1. amorphous InGaZnO$_4$ generated with a cooling rate of 3 K/ps, Ga atom (with a share of the trapped electrons; neighbours O at 1.84, 1.87 and 1.89 Å; nearest metal In at 2.82 Å; 1.68 Å from the defect) at an O vacancy (charge 0; the missing O was bonded to 1 In and 2 Ga; nearest metals Ga at 1.7 Å, In at 1.9 Å, Ga at 2.4 Å, In at 3.3 Å and Ga at 3.4 Å): HSE06 ΔSCF on r²SCAN geometries (remark: not checked against measurements; a learned potential made the glass) Ga 2p core-level binding energy shift relative to the Ga average in the defect-free film -0.39 eV